orthorhombic Mg2Zn2S3Se (No. 38), -1% biaxial strain parallel to (100); DFT (PBE); mean electron mass: 0.20 m_e
hexagonal K3Cl2I (No. 187), at p = 8 GPa; DFT-LDA; mean electron mass: 0.43 m_e
chalcopyrite-type zinc tin diphosphide, +2.4% biaxial strain parallel to (100); DFT-LDA; mean electron mass: 0.06 m_e
alpha-bismuth orthoniobate, sheared by +1.5% between the [100] and [010] axes; DFT (PBEsol); mean electron mass: 0.97 m_e
Li2H2OSe (Pm); PBE+D3(BJ); mean electron mass: 0.39 m_e
ScGaAl2N4 (Pm), +4.5% biaxial strain in the (010) plane; revPBE; mean electron mass: 0.30 m_e
monoclinic ScAl2BN4 (No. 8), fixed GaAl2BN4 cell; optB88-vdW; mean electron mass: 1.51 m_e
monoclinic SbP4TaO10 (No. 7); DFT (PBE); mean electron mass: 2.10 m_e